First-principles data

Compound	Space group	System	Method	Density of states within about 0.4 eV of the Fermi level [states/eV per atom]
Pt₇Cu	Fm3̄m	Zn(Pt) (next to 12 Pt), substitution level 1/28	GGA-PBEsol	1.069